Ba2LaRuO6 (space group C2/m)
functional: DFT-r2SCAN
absolute value of eQV_zz/h at the lanthanum nucleus: 12.7 MHz
La NQR frequency ν_NQR (highest line): 2.48 MHz
main component Vzz of the EFG tensor at Ru: 0.29 ×10²¹ V/m²
EFG asymmetry parameter η at the Ru site: 0.30
absolute value of eQV_zz/h at the ruthenium nucleus: 3.24 MHz
Ru NQR frequency ν_NQR (highest line): 0.956 MHz

Ca3ScHf2P6 (space group C2/m)
functional: DFT-r2SCAN
absolute value of eQV_zz/h at the hafnium nucleus: 227 MHz
Hf NQR frequency ν_NQR (highest line): 48.6 MHz

ScPdZn (space group P-62m)
functional: DFT-r2SCAN
absolute value of eQV_zz/h at the zinc nucleus: 5.03 MHz
Zn NQR frequency ν_NQR (highest line): 1.50 MHz

HfTiNb (space group C2/m)
functional: DFT-r2SCAN
absolute value of eQV_zz/h at the titanium nucleus: 11.0 MHz
Ti NQR frequency ν_NQR (highest line): 2.27 MHz
main component Vzz of the EFG tensor at Nb: -6.21 ×10²¹ V/m²
EFG asymmetry parameter η at the Nb site: 0.31
absolute value of eQV_zz/h at the niobium nucleus: 48.1 MHz
Nb NQR frequency ν_NQR (highest line): 7.95 MHz

VPt8Ga2 (space group C2/m)
functional: DFT-r2SCAN
absolute value of eQV_zz/h at the gallium nucleus: 18.7 MHz
Ga NQR frequency ν_NQR (highest line): 9.77 MHz

Sr2CuO2IBr (space group I4mm)
functional: r2SCAN+U+rVV10
absolute value of eQV_zz/h at the oxygen nucleus: 6.71 MHz
O NQR frequency ν_NQR (highest line): 1.98 MHz
main component Vzz of the EFG tensor at I: 9.15 ×10²¹ V/m²
EFG asymmetry parameter η at the I site: 0.00
absolute value of eQV_zz/h at the iodine nucleus: 152 MHz
I NQR frequency ν_NQR (highest line): 45.7 MHz

C15H14BrNO (space group C2)
functional: r2SCAN+rVV10
absolute value of eQV_zz/h at the nitrogen nucleus: 3.67 MHz
N NQR frequency ν_NQR (highest line): 2.89 MHz
main component Vzz of the EFG tensor at Br: 74.9 ×10²¹ V/m²
EFG asymmetry parameter η at the Br site: 0.09
absolute value of eQV_zz/h at the bromine nucleus: 559 MHz
Br NQR frequency ν_NQR (highest line): 280 MHz

Sc2Pd2Al (space group Immm)
functional: DFT-r2SCAN
absolute value of eQV_zz/h at the palladium nucleus: 226 MHz
Pd NQR frequency ν_NQR (highest line): 67.3 MHz
main component Vzz of the EFG tensor at Al: 3.06 ×10²¹ V/m²
EFG asymmetry parameter η at the Al site: 0.66
absolute value of eQV_zz/h at the aluminum nucleus: 10.9 MHz
Al NQR frequency ν_NQR (highest line): 3.04 MHz